Calculated properties

We ran PBEsol on HSE06 geometries on F on O's site next to Hf on Y's site in cubic Y2O3 in Ia-3 (charge -1, spin 1/2, on the Y site with 6 O at a mean 2.28 Å, about C1 symmetry, nucleus: Y with 6 O at 2.23 to 2.36 Å, 3.76 Å from the atom with the most spin) (remark: hardly checked against measurements for such a metal; the orbital term is left out, and may be large; the isotropic part lacks core polarization) and found that its ⁸⁹Y Fermi contact coupling a_iso is -18.9 MHz and its anisotropic ⁸⁹Y hyperfine parameter b (A∥ = a + 2b) is -2.35 MHz.
When In on Hf's site next to Y on Hf's site in monoclinic HfO2 in P21/c (charge -1, spin 1/2, about C1 symmetry, nucleus: Y with 7 O at 2.17 to 2.34 Å, part of the defect, 4.3 Å from the atom with the most spin) is calculated with r2SCAN on HSE06 geometries (remark: this charge is never the stable one; the isotropic part lacks core polarization), the ⁸⁹Y Fermi contact coupling a_iso is -1.97 MHz and the anisotropic ⁸⁹Y hyperfine parameter b (A∥ = a + 2b) is -0.71 MHz.